Computed values

| Compound | Symmetry | Case | Theory | Remark | Result |
|---|---|---|---|---|---|
| dissociation step *CHOH → *CH + *OH on the (110) facet of CoAl terminated by both Al and Co | - | - | harmonic transition-state theory on rev-vdW-DF2 | this method missed its lab check on barriers | log10 of the forward rate coefficient in s⁻¹ at 200 °C 12.8; log10 of the forward rate coefficient in s⁻¹ at 300 °C 12.9; log10 of the forward rate coefficient in s⁻¹ at 400 °C 12.9; 300 °C reverse rate constant per site at unit coverages, log10(k/s⁻¹) 1.8 |
| gas-phase ligand exchange Rh(C2H4)2(acac) + BH3 → RhH(C2H4)2 + BH2OC(CH3)(CHC(CH3)(O)) | - | acac: acetylacetonate | ωB97X-D3(BJ) | - | entropy change of the reaction at 298 K and 1 bar 40.8 J/(mol K); vibrational zero-point term in ΔrH 6.8 kJ mol⁻¹ |
| GeCl₄ adsorbed on the clean, buckled-dimer Si(100)-p(2×2) surface | - | molecular adsorption, coverage 0.85 nm⁻² | ωB97M-V//r²SCAN+rVV10 | the same calculation in r2SCAN+rVV10 missed its lab check; at best metastable, as a reacted form is lower in r2SCAN+rVV10 | E_ads (negative for stable adsorption) -0.59 eV |
| substrate-free Hf₀.₅Zr₀.₅O₂ film 6 cation layers thick, cut parallel to the (110) plane of the tetragonal P42/nmc crystal | - | indexed on a 3.6 × 3.6 × 5.2 Å cell, Hf and Zr in alternate planes, 2×1 cell, bare, held to its symmetry | LDA on r²SCAN+rVV10 geometries | not checked against measurements; keeps its phase only while its symmetry is held | surface energy σ (mean of both faces) 2.19 J m⁻²; relative energy ΔE referenced to monoclinic P21/c bulk 682.3 meV per cation; absolute vacuum-level difference between the two surfaces 0.00 eV |
| amorphous InGaZnO₄ quenched at 270 K/ps | - | O atom (bonded to 1 In and 2 Ga; 3.99 Å from the defect) at interstitial H (charge +1; as a hydroxyl; nearest metals Zn at 2.3 Å, Zn at 2.4 Å, Ga at 2.5 Å, Ga at 2.8 Å and In at 3.2 Å) | r2SCAN meta-GGA | such values missed their lab check; a learned potential made the glass | electric quadrupole coupling constant C_Q of the O-17 nucleus -2.93 MHz; ηQ 0.45 |
| pair of neutral Ar and Rh atoms in vacuum | - | lowest state found, positive when the dipole vector (− to +) points toward Rh | scalar-relativistic r²SCAN | - | μ(R = 0.25 Å) -0.10 D; μ(R = 0.3 Å) -0.32 D; μ(R = 0.35 Å) -1.16 D; μ(R = 0.4 Å) -1.69 D; μ(R = 0.45 Å) -1.95 D; μ(R = 0.5 Å) -1.80 D |
| clean Mo(110) | - | C atom (bonded to 3 F and C) of intact adsorbed CF3COOH, adsorbed at an areal density of 0.89/nm² | r²SCAN ΔSCF on r²SCAN+rVV10 geometries | its lab check passed, but had no case like this | Fermi-referenced C 1s XPS binding energy calibrated to a single measured peak 291.64 eV |
| pair of neutral Rb and In atoms in vacuum | - | lowest state found, referenced to the free atoms | scalar-relativistic PBE0 | not checked against measurements | interaction energy at a separation of 1.3 Å 66.48 eV; interaction energy at a separation of 1.4 Å 46.31 eV; interaction energy at a separation of 1.5 Å 32.53 eV; interaction energy at a separation of 1.6 Å 23.02 eV; interaction energy at a separation of 1.8 Å 11.74 eV; interaction energy at a separation of 2 Å 6.077 eV |
| clean monoclinic HfO₂(001) slab | - | surface Hf atom (bonded to 5 O, and to 2 O of the adsorbate; 1.1 Å below the adsorbate-free surface's top heavy atom) beside reacted acetic acid (split into C2H3O (on Hf and O) and OH (on Hf)), adsorbed at an areal density of 0.95/nm² | PBEsol ΔSCF on r²SCAN+rVV10 geometries | its lab check passed, but had no case like this; the surface is metastable, as it has a lower form; other products may be lower; less sure for a transition metal in a compound | XPS chemical shift of Hf 4f7/2 from the substrate component 0.15 eV |
| methyl-functionalized amorphous SiO₂ (model of SiOCH) with 2.8 Si-CH₃/nm² and 1.4 OH/nm² | - | reaction Hacac → acac* + H* (by O-H scission, opening one of the surface's Si-O bonds; Hacac = acetylacetone (enol)), 1.45 nm² surface unit cell, gas-phase pressure of 10 Pa | transition-state theory on r²SCAN+rVV10 | this method missed its lab check on sticking probabilities; a lower path may exist; one patch of a glass that a learned potential made; the slab may have a lower form; with estimated vibrations | log10 of the first-order pre-exponential factor for reaction of the adsorbed species in s⁻¹ at 250 °C 12.1; log10 of the forward rate constant from the adsorbed state (s⁻¹) at 250 °C -4.1 |
| CH₂CHCH on Al/Ir-terminated IrAl(110) | - | - | rev-vdW-DF2 | this method missed its lab check | formation energy relative to CH₄(g) and H₂(g) 2.80 eV |
| La3Sn7 | Cmmm | r2SCAN structure, axes a < c < b | r²SCAN with spin–orbit coupling | - | Sharvin conductance per unit area through the (001) plane 0.281 ×10¹⁵ S/m²; Sharvin conductance per unit area through the (100) plane 0.321 ×10¹⁵ S/m²; Sharvin conductance per unit area through the (010) plane 0.227 ×10¹⁵ S/m²; Sharvin conductance per unit area through the (110) plane 0.319 ×10¹⁵ S/m²; Sharvin conductance per unit area through the (101) plane 0.290 ×10¹⁵ S/m²; Sharvin conductance per unit area through the (011) plane 0.282 ×10¹⁵ S/m² |
| gas-phase conversion of TaF₅ to Ta(HCOO)F₄ via protonolysis by HCOOH with release of HF | - | - | ωB97M-V//ωB97X-D3(BJ) | this method missed its lab check on transition metals' reaction enthalpies | ΔHr(T = 298 K) -2.6 kJ mol⁻¹; ΔrG(100 °C, 1 bar) 8.3 kJ mol⁻¹; ΔrG(200 °C, 1 bar) 11.1 kJ mol⁻¹; ΔrG(300 °C, 1 bar) 13.6 kJ mol⁻¹; ΔrG(400 °C, 1 bar) 15.9 kJ mol⁻¹ |
| doubly H-occupied O vacancy in amorphous indium zinc oxide (In/Zn = 1/5) | - | site average | HISS | a learned potential made the glass; not checked against measurements; in r2SCAN it would probably ionise first at some sites | min. hopping barrier (single hop), H moving among metals, charge state 0 1.10 eV |
| LaLuO₃ (perovskite) | - | P21/m phase, (001) film, biaxial strain of +1%, a ≤ b in pseudocubic notation | DFT-LDA | not checked against measurements | unit-cell dimension a 4.146 angstrom; unit cell parameter b 4.146 angstrom; c lattice parameter 4.075 angstrom; cell volume per formula unit 69.99 Å³; mean bridging-anion bond angle between neighbouring octahedra 142.5 degrees; largest cell-angle deviation Δθ_max from 90° 1.8 degrees |
| bare W(110) | - | tricarbonyl(trimethylenemethane)ruthenium adsorbed on a full inhibitor layer of 3-hexyne (bound by hexyne → C6H9* + ½ H2; 3.4 per nm²), less one molecule per cell,, 1.48 nm² cell, gas at 10 Pa | transition-state theory on optB88-vdW//r²SCAN+rVV10 | not checked against measurements; with estimated vibrations | base-10 logarithm of the equilibrium fractional coverage of the intact adsorbate at 250 °C, without reactions -5.9 |
| gas-phase dissociative electron attachment e⁻ + dmap → (CH3)2NCH2CHO + CH3⁻ | - | parent molecule: 1-dimethylamino-2-propoxyl radical | CCSD(T)//ωB97X-D3(BJ) | not checked against measurements | thermodynamic threshold (T = 0 K) 0.30 eV |
| wurtzite Al0.67Sc0.33N with Ga on 16.7% of the cation sites | - | (0001) film at -1% biaxial strain, one quasi-random Al24Sc16Ga8N48 cell | HSE06 on r²SCAN+rVV10 geometries | this method missed its lab check | computed band gap Eg (counting any defect levels) 4.78 eV |
| gaseous IrCl3Br | - | name: bromotrichloroiridium | ωB97M-V//ωB97X-D3(BJ) | a ground state's spin is unsure | ΔEel(quartet → doublet) 0.04 eV |
| N2 adsorbed on β-Si3N4(0001) with 6.0 NH2 and 6.0 NH per nm² | - | coverage 0.67 per nm², intact | r²SCAN+rVV10 | - | minimum nonbonded N(ads)···N(surf) distance 3.27 angstrom; maximum change in N–N bond length upon adsorption 0.001 angstrom |
| the gas-phase reaction TiCl3(OH) → TiCl2(OH) + Cl | - | - | ωB97M(2)//PBE0-D3(BJ) | - | bond dissociation enthalpy (BDE) at 298 K 381.0 kJ mol⁻¹ |
| iridium | Fm3̄m | iridium interstitial at an edge dislocation with Burgers vector b = 1/2⟨110⟩, 1/2⟨110⟩(111) slip system, dislocation line along ⟨112⟩, one defect every 9.4 Å along the dislocation | r²SCAN on PBEsol geometries | this method missed its lab check in other metals; may not be converged with the cell's size | binding energy to the dislocation (positive = attractive) 8.53 eV |
| an isolated pair of neutral H and Cu atoms | - | lowest electronic state found, head-on collision, by centre-of-mass energy | scalar-relativistic r²SCAN | not checked against measurements | closest-approach distance at 1000 eV 0.1584 angstrom; closest-approach distance at 3000 eV 0.0796 angstrom |
| α-Al2O3 | R-3c | interstitial Ni, charge +2, 2 unpaired electrons, no free-carrier scattering, 1e20 defects/cm³ | r²SCAN + T-matrix and Boltzmann transport | this method missed its lab check on dopants that give free carriers; the defect's scattering is probably a little low; leaves out scattering by the defect's spin or reorientation | κ_lat perpendicular to c at room temperature 30.1 W m-1 K-1; κL ∥ c at room temperature 31.4 W m-1 K-1 |